Calculated properties

compound; case; functional; remark; result
V_O–F complex near the a-SiO2/a-InGaZnO4 interface; a-InGaZnO4 side of interface 2, d = 2.2 Å; r2SCAN; "one site in one model; not checked against measurements"; binding energy (positive if bound) relative to a free F atom (charge +1 before and after) 5.73 eV
nitrogen substituting for oxygen together with added fluorine near the amorphous Al2O3/amorphous InGaZnO4 interface; a-InGaZnO4 side of interface 1, d = 0.2 Å; HISS; "one site in one model; includes a wider rearrangement of the stack; its depth differs with its charge; not checked against measurements"; "binding energy (positive if bound) relative to a free F atom (charge +4 before and after) 5.35 eV; binding energy (positive if bound) relative to a free F atom (charge +3 before and after) 4.30 eV; binding energy (positive if bound) relative to a free F atom (Fermi level at the VBM of amorphous InGaZnO4) 5.35 eV; binding energy (positive if bound) relative to a free F atom (Fermi level at mid-gap of amorphous InGaZnO4) 5.35 eV"